Computed values

PRbSn [R3m] by WC => enthalpy of formation -0.38 eV atom⁻¹